Computed values

crystal, case, theory, remark, result
gaseous Pd(allyl)F⁺, "doublet, cation of: (allyl)fluoropalladium", ωB97X-D3(BJ), -, center-to-ligand d_min(Pd–C) 2.159 Å; longest center-to-ligand Pd–C distance 2.176 Å; Pd–F distance 1.851 Å; F-Pd-allyl angle 177 degrees
gaseous Pd(iPrCp)2, -, PBE0-D3(BJ), a ground state's spin is unsure, shortest Pd–C bond distance between the central atom and a ligand 2.348 Å; max. Pd-C bond length (central atom to ligand) 2.377 Å; IAO atomic charge at the Pd centre 0.82 e; Bader charge of the central Pd atom 0.50 e
gaseous Pd(allyl)(OH)⁺, "doublet, cation of: (allyl)(hydroxo)palladium", ωB97X-D3(BJ), -, center-to-ligand d_min(Pd–C) 2.146 Å; longest center-to-ligand Pd–C distance 2.192 Å; Pd–O distance 1.864 Å; O-Pd-allyl angle 178 degrees
gaseous PdCp(allyl), -, PBE0-D3(BJ), -, shortest Pd–C bond distance between the central atom and a ligand 2.066 Å; max. Pd-C bond length (central atom to ligand) 2.414 Å; IAO atomic charge at the Pd centre 0.72 e; Bader charge of the central Pd atom 0.37 e